{"formula": "tetragonal CoCu₃Al", "sg": "I4mm", "case": "(110) face, t_film = 7.5 Å", "xc": "HSE06", "DOS near EF (about ±0.2 eV) [states/eV per atom]": 0.281, "spin polarization near the Fermi level [%]": -2.56}
{"formula": "WMo", "case": "(100) film, about 8 Å thick, with Ru for the outermost Mo", "xc": "rev-vdW-DF2", "DOS near EF (about ±0.2 eV) [states/eV per atom]": 0.994}
{"formula": "SnTe2", "sg": "P-3m1", "case": "(10-11) surface, 9.3 Å film", "xc": "PBEsol", "DOS near EF (about ±0.2 eV) [states/eV per atom]": 0.736}
{"formula": "hexagonal CaC₁₂", "sg": "P6/mmm", "case": "two-dimensional crystal, 1L", "xc": "HSE06+D3(BJ)", "DOS near EF (about ±0.2 eV) [states/eV per atom]": 0.151}
{"formula": "tetragonal MgLaZnIn₂", "sg": "I4̄m2", "case": "(100) face, t_film = 4.5 Å", "xc": "PBEsol", "DOS near EF (about ±0.2 eV) [states/eV per atom]": 0.748}
{"formula": "Ta8Sn", "sg": "I4/mmm", "case": "(110) surface, 13.9 Å film", "xc": "LDA", "DOS near EF (about ±0.2 eV) [states/eV per atom]": 1.141}
{"formula": "tetragonal BaAuSn₃", "sg": "I4mm", "case": "(100) face, t_film = 5.0 Å", "xc": "r2SCAN", "DOS near EF (about ±0.2 eV) [states/eV per atom]": 0.644}
{"formula": "monoclinic NbW₃Mo₆", "sg": "P2₁/m", "case": "(010) face, t_film = 6.7 Å", "xc": "PBEsol", "DOS near EF (about ±0.2 eV) [states/eV per atom]": 0.999}
{"formula": "orthorhombic LaRhSn₂", "sg": "Cmcm", "case": "(100) face, t_film = 4.5 Å", "xc": "PBEsol", "DOS near EF (about ±0.2 eV) [states/eV per atom]": 0.661}
{"formula": "trigonal SrCaAu₂Sn₂", "sg": "P3̄m1", "xc": "LDA", "DOS near EF (about ±0.2 eV) [states/eV per atom]": 0.319}
{"formula": "rhombohedral La₂CuSi", "sg": "R3m", "case": "(112̄0) face, t_film = 8.4 Å", "xc": "LDA", "DOS near EF (about ±0.2 eV) [states/eV per atom]": 0.834}
{"formula": "orthorhombic La₃Ni₂Si₃", "sg": "Cmcm", "case": "(110) face, t_film = 7.6 Å", "xc": "LDA", "DOS near EF (about ±0.2 eV) [states/eV per atom]": 0.865}
{"formula": "tetragonal ZrTi₂C₃", "sg": "I4/mmm", "case": "(110) face, t_film = 8.9 Å", "xc": "PBEsol", "DOS near EF (about ±0.2 eV) [states/eV per atom]": 0.188}
{"formula": "BaNiO₂", "case": "(100)-oriented film, ~14 Å thick, outermost O replaced by Se", "xc": "PBEsol", "DOS near EF (about ±0.2 eV) [states/eV per atom]": 0.295, "spin polarization near the Fermi level [%]": 11.76, "maximum local spin moment [μB]": 0.187}
{"formula": "tetragonal Y₅RhAu₄", "sg": "P4/mmm", "case": "(110) face, t_film = 5.0 Å", "xc": "PBEsol", "DOS near EF (about ±0.2 eV) [states/eV per atom]": 0.947}
{"formula": "monoclinic IrCo₅", "sg": "Cm", "xc": "PBEsol", "DOS near EF (about ±0.2 eV) [states/eV per atom]": 1.019, "spin polarization near the Fermi level [%]": -27.11, "arithmetic mean of the Voigt and Reuss shear moduli [GPa]": 129.4, "E_Hill [GPa]": 331.9, "maximum local spin moment [μB]": 1.768, "ν_VRH": 0.282}
{"formula": "cubic MgFeRhPt", "sg": "F4̄3m", "xc": "HISS", "DOS near EF (about ±0.2 eV) [states/eV per atom]": 0.136, "spin polarization near the Fermi level [%]": 96.26, "maximum local spin moment [μB]": 3.815}
{"formula": "Zr2CoGe", "sg": "P21/m", "case": "(110) surface, 9.0 Å film", "xc": "HISS", "DOS near EF (about ±0.2 eV) [states/eV per atom]": 0.472}
{"formula": "HfTiSe2Te2", "sg": "Cm", "case": "sheet, 3 layers", "xc": "LDA", "DOS near EF (about ±0.2 eV) [states/eV per atom]": 0.275}
{"formula": "HfSbS4", "sg": "C2/m", "case": "sheet, 1 layer", "xc": "LDA", "DOS near EF (about ±0.2 eV) [states/eV per atom]": 0.321}
{"formula": "La₃Pt₂NiSn₃", "case": "(101̄0)-oriented film, about 13 Å thick, orientation given in the ordered crystal's axes, with yttrium in place of the outermost lanthanum", "xc": "HSE06", "DOS near EF (about ±0.2 eV) [states/eV per atom]": 0.393}
{"formula": "Au2Al", "sg": "Pnma", "case": "(100) surface, 13.6 Å film", "xc": "PBEsol", "remark": "doubtful", "DOS near EF (about ±0.2 eV) [states/eV per atom]": 0.275}
{"formula": "Y₇Pd₂S₂", "case": "(010)-oriented film, about 15 Å thick, orientation given in the ordered crystal's axes, with lanthanum in place of the outermost yttrium", "xc": "SG4", "DOS near EF (about ±0.2 eV) [states/eV per atom]": 1.128}
{"formula": "orthorhombic Mo₂CoB₂", "sg": "Immm", "case": "(100) face, t_film = 11.0 Å", "xc": "PBEsol", "DOS near EF (about ±0.2 eV) [states/eV per atom]": 0.710}
{"formula": "cubic BaMg₃", "sg": "Fm3̄m", "case": "(110) face, t_film = 22.0 Å", "xc": "TM", "DOS near EF (about ±0.2 eV) [states/eV per atom]": 0.750}
{"formula": "ZrNb2CN2", "sg": "P-3m1", "case": "(10-10) surface, 5.5 Å film", "xc": "PBEsol", "DOS near EF (about ±0.2 eV) [states/eV per atom]": 0.539}
{"formula": "tetragonal PuCu₂Si₂", "sg": "I4/mmm", "xc": "HSE12s", "remark": "not the ground state", "DOS near EF (about ±0.2 eV) [states/eV per atom]": 0.191, "spin polarization near the Fermi level [%]": -0.99, "maximum local spin moment [μB]": 4.787}
{"formula": "tetragonal TaCo₄Al₅", "sg": "P4/mmm", "case": "(101) face, t_film = 8.3 Å", "xc": "PBEsol", "DOS near EF (about ±0.2 eV) [states/eV per atom]": 0.688}
{"formula": "tetragonal Sc₃Ir₂Cu", "sg": "P4/mmm", "case": "(110) face, t_film = 8.9 Å", "xc": "HSE03+SOC", "DOS near EF (about ±0.2 eV) [states/eV per atom]": 0.601}
{"formula": "trigonal HfZr₃Sb₂P₂", "sg": "P3m1", "case": "(112̄0) face, t_film = 7.6 Å", "xc": "r2SCAN", "DOS near EF (about ±0.2 eV) [states/eV per atom]": 0.540}
{"formula": "tetragonal CaMgIn", "sg": "P4/nmm", "case": "(100) face, t_film = 13.4 Å", "xc": "HSE06", "remark": "doubtful", "DOS near EF (about ±0.2 eV) [states/eV per atom]": 0.406}
{"formula": "tetragonal SrScPt₂Zn", "sg": "I4̄m2", "case": "(100) face, t_film = 4.2 Å", "xc": "r2SCAN+SOC", "remark": "doubtful", "DOS near EF (about ±0.2 eV) [states/eV per atom]": 0.718}